{"formula": "Na3VS4", "sg": "P-421c", "xc": "at 0 K, r2SCAN+rVV10", "max. clamped EO coefficient rij [pm/V]": 6.63, "highest clamped EO figure of merit n³r [pm/V]": 82.2, "maximum clamped electro-optic figure of merit n³r/ε (ε along the field) [pm/V]": 7.99}
{"formula": "WLaN3", "sg": "R3c", "xc": "at 0 K, r2SCAN", "max. clamped EO coefficient rij [pm/V]": 23.47, "highest clamped EO figure of merit n³r [pm/V]": 878.7, "maximum clamped electro-optic figure of merit n³r/ε (ε along the field) [pm/V]": 16.80}
{"formula": "ZnBaO2", "sg": "P3_121", "xc": "at 0 K, r2SCAN+rVV10", "max. clamped EO coefficient rij [pm/V]": 4.00, "constant-strain EO figure of merit n³r in the most favorable direction [pm/V]": 30.5, "maximum clamped EO figure of merit n³r/εr (εr in the field direction) [pm/V]": 2.40}
{"formula": "half-Heusler ZnLiP", "xc": "at 0 K, r2SCAN", "max. clamped EO coefficient rij [pm/V]": 4.35, "highest clamped EO figure of merit n³r [pm/V]": 113.0, "maximum clamped electro-optic figure of merit n³r/ε (ε along the field) [pm/V]": 7.97}